{"formula": "Ca₂Ge(001) (Pnma)/GaAs(111)B (F4̄3m) stack", "xc": "r2SCAN+rVV10 with HSE06 band edges", "valence band discontinuity ΔE_v (positive if higher in the film) [eV]": 0.514, "conduction band discontinuity ΔE_c (positive if higher in the film) [eV]": -0.0975}
{"formula": "PbBr₂(001) (Pnma) deposited on BaTiO₃(100) (P4mm), fit 2", "xc": "r2SCAN+rVV10", "interfacial work of separation [J/m²]": 0.639, "shortest nearest-neighbor distance across the interface [Å]": 2.47, "interface dipole [eV]": 0.212}
{"formula": "C2/m Ga4GeO8(20-1) on P63/m Ca5P3O12F(0001)", "xc": "r2SCAN+rVV10 with HSE06 band edges", "valence band discontinuity ΔE_v (positive if higher in the film) [eV]": -0.855, "conduction band discontinuity ΔE_c (positive if higher in the film) [eV]": -4.15}
{"formula": "I4/mmm Ba4As2O(001) on P42/nmc HfO2(100), fit 2", "xc": "r2SCAN+rVV10", "interfacial work of separation [J/m²]": 1.42, "shortest nearest-neighbor distance across the interface [Å]": 2.49, "interface dipole [eV]": -0.526}
{"formula": "I41/amd HfSiO4(100) on Imma Zn2SnO4(001) [spinel (100)]", "xc": "r2SCAN+rVV10", "interfacial work of separation [J/m²]": 1.47, "shortest nearest-neighbor distance across the interface [Å]": 2.04, "interface dipole [eV]": 0.766}
{"formula": "Ti₅Si₃(101̄0) (P6₃/mcm) deposited on CaNb₂O₆(010) (Pbcn)", "xc": "r2SCAN+rVV10", "shortest nearest-neighbor distance across the interface [Å]": 1.88, "interface dipole [eV]": -0.368}
{"formula": "Ni₂Si(001) (Pnma) deposited on MgB₉N(101̄1) (R3̄m)", "xc": "r2SCAN+rVV10", "remark": "this method failed a lab check: work of separation", "interfacial work of separation [J/m²]": 3.25}
{"formula": "P42/mnm MnO2(110) on C2/m Ga2O3(100)", "xc": "r2SCAN+rVV10", "interfacial work of separation [J/m²]": 0.629, "shortest nearest-neighbor distance across the interface [Å]": 2.05, "interface dipole [eV]": -0.00770}